Calculated properties

| Crystal | Symmetry | Method | G_VRH [GPa] | Polycrystalline Young's modulus (Hill) [GPa] | ν (Hill average) | Aggregate compressional wave velocity V_P [km/s] | Transverse sound velocity v_t of the polycrystalline aggregate [km/s] | θ_D from the mean sound velocity [K] |
|---|---|---|---|---|---|---|---|---|
| MgAl4ZrN6 | Cm, #8 | PET-OMAD-S (machine-learned potential) | 84.93 | 218.4 | 0.286 | 8.750 | 4.790 | 704.6 |